First-principles data

Formula	Symmetry	System	Functional	Remark	Result
reaction TiCl* + H* → Ti* + HCl* on Si/Ti-terminated C54-TiSi2(131) (axes a < b < c)	-	-	harmonic transition-state theory on r2SCAN+rVV10//rev-vdW-DF2	the same calculation in rev-vdW-DF2 missed its lab check on barriers; freeing the products takes more than this barrier; no saddle, and the path may rise further; a reactant or product has no intact minimum	log10 of the forward rate constant in s⁻¹ (200 °C, per site at unit coverages) -9.1; log10 of the forward rate constant in s⁻¹ (300 °C, per site at unit coverages) -5.1; log10 of the forward rate constant in s⁻¹ (400 °C, per site at unit coverages) -2.3
aqueous conversion of [Hg(NH2OH)(H2O)5]²⁺ (distorted octahedral, singlet, ligand bound by 1 amine N, protonated at O on N) to [Hg(NH2OH)(H2O)3]²⁺ (tetrahedral, singlet, ligand bound by 1 amine N, protonated at O on N)	-	balanced by liquid water; ligand, in any protonation state: hydroxylamine	PBE0-D3(BJ)/SMD//B3LYP-D4 with no outer waters	not checked against measurements	standard Gibbs energy change at 25 °C 5.2 kJ/mol
amorphous Al2O3 with 7.2 OH per nm², carrying the product of O-H* + Mo(NMe2)4 → O-Mo(NMe2)3* + HNMe2	-	reaction Mo(NMe2)3* + H2 → MoH(NMe2)2* + HNMe2, 1.11 nm² cell, gas at 10 Pa	transition-state theory on optB88-vdW//r2SCAN+rVV10	not checked against measurements; a spin crossing wasn't calculated; a structure isn't fully relaxed; its electronic state is in doubt; one patch of a glass that a learned potential made; the path was followed in a higher electronic state; the precursor's own reaction is doubtful; the slab has a lower form	log10 of the net rate per site in s⁻¹, ignoring competing reactions (150 °C) -6.9; log10 of the net rate per site in s⁻¹, ignoring competing reactions (250 °C) -4.1; log10 of the net rate per site in s⁻¹, ignoring competing reactions (350 °C) -2.7; log10 of the net rate per site in s⁻¹, ignoring competing reactions (450 °C) -1.9
RuAl	Pm-3m	free-standing (110) nanofilm (thickness 0.42 nm), thickness 2 ML, temperature 300 K, current direction [001]	RPBE on rescaled r2SCAN geometries	not checked against measurements	ballistic conductance per width (Fermi level shifted by -0.2 eV) 5.72 G₀/nm; ballistic conductance per width (Fermi level shifted by -0.1 eV) 5.48 G₀/nm; ballistic conductance per width (Fermi level shifted by +0.1 eV) 4.51 G₀/nm; ballistic conductance per width (Fermi level shifted by +0.2 eV) 4.29 G₀/nm
hydroxylated ZrO2(-111) in the monoclinic phase, with 4.5 bridging OH/nm²	-	MoO2Cl2 adsorbed on a full inhibitor layer of butylphosphonic acid (bound by BuPO3H2 + OH* → PC4H10O3* + H2O; 4.5 per nm²), 1.33 nm² supercell	rev-vdW-DF2//r2SCAN+rVV10	not checked against measurements; the reference layer relaxed to a lower form	molecular adsorption energy (negative if bound) -0.44 eV
bare TiN(100)	-	reaction HexSH → C6H13S* + H* (by S-H scission, with the H going to the surface's N; HexSH = hexanethiol), 1.16 nm² cell	r2SCAN+rVV10	this method missed its lab check on barriers	transition-state energy (relative to the separated reactants) -1.05 eV
wurtzite GaN	P63mc	Sb on N's site, charge +2, spin 1, about C1 symmetry, nucleus: Ga with 3 N at 1.91 Å and 1 Sb at 2.55 Å, 2.55 Å from the atom with the most spin	DD-PBE0 on HSE06 geometries	the ground state is unsure	quadrupole coupling eQVzz/h of ⁶⁹Ga 58.1 MHz; net spin on the atom (in its Voronoi cell) 0.071 electrons
O vacancy with one H inside, in amorphous InGaO (cation ratio In:Ga = 1:1)	-	mean of the values at the individual sites	HISS	a learned potential made the glass; not checked against measurements	reaction energy per H of filling the vacancy from H2 gas (negative if favourable) (charge 0 when empty and +1 when filled, Fermi level at the conduction band minimum) -0.12 eV; reaction energy per H of filling the vacancy from H2 gas (negative if favourable) (charge +2 when empty and +1 when filled, Fermi level at the conduction band minimum) -0.79 eV